First-principles data

Q: What does PET-MAD-S 1.6 (machine-learned potential) give for Ba$_{4}$Mo$_{2}$SO$_{7}$ (space group C2/m)?
A: The volume per atom is 16.8 A^3/atom.

Task: estimate the PET-OMat-S (machine-learned potential) result for BaGa3 (space group P63/mmc) (remark: without LO-TO splitting).
Answer: highest optical phonon frequency at Γ 190 cm⁻¹

Task: estimate the r2SCAN meta-GGA result for ordered WGe$_{0.8}$Si$_{1.2}$ (space group I4mm).
Answer: stiffness matrix element C33 500.4 GPa, stiffness matrix element C44 198.7 GPa and Hill-averaged Poisson ratio 0.164

Q: What does optB88-vdW give for a neutral Zn vacancy (next to 12 Zn) in HfAgZn14 (space group Amm2) (32-atom cell)?
A: The density of electronic states g(E) within roughly 0.4 eV on either side of the Fermi level is 0.324 states/eV per atom.

Q: What does r2SCAN meta-GGA give for a (101) slab of Mg$_{5}$Zn$_{4}$Al$_{4}$ (space group I4/m) (7.6 Å thick layer)?
A: The E$_{vac}$ − E$_{F}$ is 3.91 eV.

Task: estimate the DFT (PBEsol) result for In$_{2}$BiSe$_{4}$ (space group Imma).
Answer: formation energy -0.39 eV/atom

Q: What does r2SCAN+D3(BJ) give for neutral hydrogen at an interstitial site ($\mathrm{H_{i}}$) in Zr$_{2}$In (space group P6$_{3}$/mmc) (36-atom supercell)?
A: The density of electronic states g(E) within roughly 0.4 eV on either side of the Fermi level is 0.911 states/eV per atom.

Q: What does MACE-MPA-0 (machine-learned potential) give for Sn$_{3}$Bi$_{6}$SbAs$_{2}$ (space group C2/m)?
A: The Debye temperature Θ$_{D}$ from the average sound velocity is 150.8 K.

Task: estimate the DFT (PBEsol) result for Bi substituting for Se (site 2 of 2) in BaSc2Se4O12 (space group P-1) (1 in 8).
Answer: total magnetization of the cell 1 μB and largest atomic spin magnetic moment 0.226 μB

Task: estimate the BLYP result for a substitutional magnesium impurity at the cadmium site ($\mathrm{Mg_{Cd}}$) in cadmium diarsenide (space group I4$_{1}$22) (1/8 substitution).
Answer: theoretical maximum gap around the Fermi energy 0.355 eV and theoretical gap between the highest occupied and lowest unoccupied levels 0.355 eV
Experimentally, undoped CdAs2 (I4122) has a band gap of 1.0 eV (approximate value, crystalline).

Q: What does HSE06 hybrid DFT give for HfZr2Cu (space group P4/mmm) (remark: doubtful: it includes the strain energy of another functional's geometry)?
A: The formation energy is -0.06 eV/atom.

Task: estimate the DFT-LDA result for a neutral Ag-on-Au antisite in NiAuAgIn2 (space group P3m1) (30-atom cell, from the pure elements) (remark: doubtful: it includes the strain energy of another functional's geometry).
Answer: defect formation enthalpy ΔH$_{f}$ 0.28 eV